formula; space group; functional; incompressibility [GPa]
KBaAs; P63/mmc; PET-OMat-S (machine-learned potential); 25
RbTlAu2I4; I222; rev-vdW-DF2; 12
ZrAlC2; P4/mmm; PBEsol; 199
VPdAl2; P4/mmm; PBEsol; 159
CaBeAsH; P3m1; MACE-MPA-0 (machine-learned potential); 68
Al4P2AsSb; P3m1; PBEsol; 72
NiZnGa; Imma; PBEsol; 120
Mg5OTe4; I-4m2; PBEsol; 46